Computed values

## Ca8Mg2In in Imm2, (100) surface, 8.2 Å film
DFT-PBEsol results
electronic density of states near the Fermi level (within about 0.2 eV): 1.064 states/eV per atom

## hexagonal Hf3N in No. 182, (11-20) face, 5.5 Å film
optPBE-vdW results
electronic density of states near the Fermi level (within about 0.2 eV): 0.976 states/eV per atom

## trigonal Nb3V4Sn2 in No. 164, (11-20) face, 9.0 Å film
DFT-r2SCAN results
electronic density of states near the Fermi level (within about 0.2 eV): 1.028 states/eV per atom

## monoclinic IrSi in No. 14, (010) face, 20.5 Å film
DFT-PBEsol results
electronic density of states near the Fermi level (within about 0.2 eV): 0.204 states/eV per atom

## tetragonal Ti4MnIr in No. 123, (110) face, 8.5 Å film
DFT-PBEsol results
electronic density of states near the Fermi level (within about 0.2 eV): 0.966 states/eV per atom
maximum local spin moment: 0.000 Bohr magnetons

## monoclinic HfTaSnSe6 in No. 8, 2D sheet, 2 layers
optB88-vdW results
electronic density of states near the Fermi level (within about 0.2 eV): 0.250 states/eV per atom

## monoclinic W2CoNi in No. 12, (010) face, 5.5 Å film
DFT-HSE06 results
electronic density of states near the Fermi level (within about 0.2 eV): 0.507 states/eV per atom
electron spin polarization in an energy window around E_F: 14.36 %
maximum local spin moment: 2.052 Bohr magnetons

## Ti5VIr6 in Immm, (001) surface, 6.1 Å film
DFT-r2SCAN results
electronic density of states near the Fermi level (within about 0.2 eV): 0.855 states/eV per atom

## tetragonal TaPt8 in No. 139, (110) face, 17.7 Å film
BEEF-vdW results
electronic density of states near the Fermi level (within about 0.2 eV): 0.962 states/eV per atom

## hexagonal Zr4GeC2S in No. 187, (11-20) face, 8.4 Å film
DFT-PBEsol results
electronic density of states near the Fermi level (within about 0.2 eV): 0.483 states/eV per atom

## monoclinic Mg2B in No. 12, (100) face, 10.8 Å film
DFT (LDA) results
electronic density of states near the Fermi level (within about 0.2 eV): 0.301 states/eV per atom

## Pt2Te in P63/mmc
r²SCAN+SOC results
electronic density of states near the Fermi level (within about 0.2 eV): 0.480 states/eV per atom

## Be2Hf in P6/mmm
optB86b-vdW results
electronic density of states near the Fermi level (within about 0.2 eV): 0.548 states/eV per atom
Fermi velocity averaged over the Fermi surface: 4.875 10⁵ m/s

## Sc2N in R-3m, (11-20) surface, 8.0 Å film
DFT-HSE06 results
electronic density of states near the Fermi level (within about 0.2 eV): 0.704 states/eV per atom

## BaPt2Sb2 in C2/m, (110) surface, 14.3 Å film
HSE03 results
electronic density of states near the Fermi level (within about 0.2 eV): 0.401 states/eV per atom

## Co2Ni3As2, film with its surfaces parallel to the (010) planes, about 11 Å thick (on the ordered crystal's own axes), with Mn for the outermost Co
N12 results
electronic density of states near the Fermi level (within about 0.2 eV): 0.798 states/eV per atom
electron spin polarization in an energy window around E_F: -1.65 %
maximum local spin moment: 3.064 Bohr magnetons

## orthorhombic RbInPo in No. 63
TM results
electronic density of states near the Fermi level (within about 0.2 eV): 0.100 states/eV per atom

## orthorhombic Ba6Mg2In in No. 69, (100) face, 6.1 Å film
SG4 results
electronic density of states near the Fermi level (within about 0.2 eV): 1.151 states/eV per atom

## trigonal Co3AuSn2 in No. 164, (10-10) face, 7.5 Å film
DFT-PBEsol results
electronic density of states near the Fermi level (within about 0.2 eV): 1.124 states/eV per atom
electron spin polarization in an energy window around E_F: -57.37 %
maximum local spin moment: 1.590 Bohr magnetons

## hexagonal TaAu5 in No. 189, (10-10) face, 8.5 Å film
HSE12s results
electronic density of states near the Fermi level (within about 0.2 eV): 0.543 states/eV per atom

## tetragonal Ti5Sb3 in No. 140, (101) face, 12.0 Å film
DFT-HSE06 results
electronic density of states near the Fermi level (within about 0.2 eV): 0.529 states/eV per atom

## tetragonal RuPt in No. 129, (110) face, 5.7 Å film
DFT-PBEsol results
remark: doubtful
electronic density of states near the Fermi level (within about 0.2 eV): 1.075 states/eV per atom

## rhombohedral NiCuAl2 in No. 160
DFT-r2SCAN results
electronic density of states near the Fermi level (within about 0.2 eV): 0.421 states/eV per atom
Fermi velocity averaged over the Fermi surface: 5.458 10⁵ m/s

## IrAg2CuAl4 in P3m1, (11-20) surface, 10.5 Å film
DFT-r2SCAN results
remark: doubtful: the cells may differ in a second way, such as a distortion that only some of them made, so their differences needn't come from the stated change
electronic density of states near the Fermi level (within about 0.2 eV): 0.327 states/eV per atom

## BaCuSe2, (001) film, about 9 Å thick (on the ordered crystal's own axes), with Te for the outermost Se
DFT-r2SCAN results
electronic density of states near the Fermi level (within about 0.2 eV): 0.346 states/eV per atom

## LaCoSb2 in P4/nmm, (101) surface, 4.0 Å film
HSE03 results
electronic density of states near the Fermi level (within about 0.2 eV): 0.212 states/eV per atom
electron spin polarization in an energy window around E_F: 8.50 %
maximum local spin moment: 1.922 Bohr magnetons

## monoclinic Pd3Cu7 in No. 12, (100) face, 19.3 Å film
r²SCAN+SOC results
electronic density of states near the Fermi level (within about 0.2 eV): 0.291 states/eV per atom

## BaInP, film with its surfaces parallel to the (100) planes, about 8 Å thick (on the ordered crystal's own axes), with Sr for the outermost Ba
BEEF-vdW results
remark: doubtful
electronic density of states near the Fermi level (within about 0.2 eV): 0.307 states/eV per atom

## Zr2VC in P63/mmc, (11-20) surface, 4.8 Å film
DFT-PBEsol results
electronic density of states near the Fermi level (within about 0.2 eV): 0.858 states/eV per atom
maximum local spin moment: 0.000 Bohr magnetons

## hexagonal LaC8 in No. 191, (10-11) face, 12.7 Å film
DFT-HSE06 results
electronic density of states near the Fermi level (within about 0.2 eV): 0.142 states/eV per atom

## Mn2Co4Ga2C, film with its surfaces parallel to the (101) planes, about 8 Å thick (on the ordered crystal's own axes)
DFT-HSE06 results
electronic density of states near the Fermi level (within about 0.2 eV): 0.174 states/eV per atom
electron spin polarization in an energy window around E_F: 88.28 %
maximum local spin moment: 3.486 Bohr magnetons

## UNi2In in Fm-3m, (110) surface, 6.8 Å film
DFT-PBEsol results
electronic density of states near the Fermi level (within about 0.2 eV): 1.810 states/eV per atom
electron spin polarization in an energy window around E_F: 60.09 %
maximum local spin moment: 1.981 Bohr magnetons